* hydroxylated α-cristobalite SiO2(101) (single silanols, 4.9 OH/nm²), band of the C-C stretch of CH3 bonded to C (mixed with the rock of CH3 bonded to C; skeletal bend at C bonded to three C and O; the higher in wavenumber of 2 such; 2 modes per cell) at the reacting site after the step O-HfCl3* + tBuOH → O-HfCl2(OtBu)* + HCl (earlier: HfCl4 binds at O-H and loses Cl as HCl), computational cell 1.6 nm² in area: r2SCAN+rVV10 (remark: not checked against measurements; the product may have lower forms) infrared intensity per cell for polarization perpendicular to the surface 8.8 km/mol
* (2×1) Si(001) with H termination everywhere else, band of the antisymmetric Ge-H stretch of GeH3 bonded to Si (mixed with the antisymmetric Ge-H stretch of GeH3 bonded to Ge; 2 modes per cell) at the reacting site after the step Ge2H6(g) → GeH3* + GeH3* (at the two atoms of one dimer (bare Si and bare Ge)), computational cell 2.4 nm² in area: PBEsol (remark: not checked against measurements; the product may have lower forms; rough, from few k-points) sum of the two in-plane components of the infrared intensity per cell 290 km/mol
* Ir(111), with a quarter layer of O in fcc hollows (2×2), band of the bend of CH bonded to two C, Ir and Pt (mixed with the rock of CH2 bonded to C and Ir; the 4th highest in wavenumber of 4 such; 2 modes per cell) at the reacting site after the step Pt(MeCp)Me3 → C9H15Pt* + H* (Pt(MeCp)Me3 dissociates at a C-H bond of the ring's methyl), computational cell 1.0 nm² in area: rev-vdW-DF2 (remark: not checked against measurements; the product may have lower forms) infrared intensity per cell for polarization perpendicular to the surface 74 km/mol
* a-InGaZnO4 with 6.9 surface OH sites per nm², band of the Ga-O stretch of OH bonded to Ga and In (one mode per cell) at the reacting site before the step O-GaMe2* + H2O → O-GaMe(OH)* + CH4 (earlier: GaMe3 binds at O-H and loses Me as CH4), computational cell 1.2 nm² in area: r2SCAN+rVV10 (remark: not checked against measurements; one small patch, and a learned potential made the glass; less sure, as it couples to atoms that were held) infrared intensity per cell for polarization perpendicular to the surface 1.3 km/mol
* hydroxylated α-Al2O3(0001) surface with 15.3 bridging OH groups per nm², band of the torsion of CH3 bonded to Si (mixed with the skeletal bend at OH bonded to two Al; skeletal bend at Al bonded to six O; 4 modes per cell) at the reacting site before the step O-SiMe3* + Al2Me6 → O-Al2Me5* + SiMe4 (earlier: SiMe3(NMe2) binds at O-H and loses NMe2 as HNMe2), computational cell 1.4 nm² in area: PBEsol (remark: not checked against measurements; less sure, as it couples to atoms that were held; rough, from few k-points) sum of the two in-plane components of the infrared intensity per cell 43 km/mol
* β-phase Si3N4 (0001) surface with areal densities of 6.0 NH2/nm² and 6.0 NH/nm², band of the symmetric N-H stretch of weakly hydrogen-bonded NH2 bonded to Hf and Si (one mode per cell) at the reacting site before the step N-HfCl3* + N2H4 → N-HfCl2(NHNH2)* + HCl (earlier: HfCl4 binds at N-H and loses Cl as HCl), computational cell 1.5 nm² in area: rev-vdW-DF2 (remark: not checked against measurements) infrared intensity per cell for polarization perpendicular to the surface 0.1 km/mol